First-principles data

O$_6$Pt$_3$Zn (Cmmm, no. 65) | DFT-HSE06 | calculated minimum direct band gap 1.28 eV
B$_{10}$Mg$_3$Ti$_2$ (Cmmm, no. 65) | DFT-r2SCAN | formation energy -0.5 eV atom⁻¹